Formula	Symmetry	Case	Method	Result
zinc-blende ZnSe	F-43m	Ga substituting for Zn, 1 in 16	PBEsol	largest atomic spin magnetic moment 0.208 Bohr magnetons
ordered Sn₀.₅Si₀.₅O₂	P-42₁m	(100) slab, film thickness 9.1 Å	PBE	electron affinity χ 5.48 eV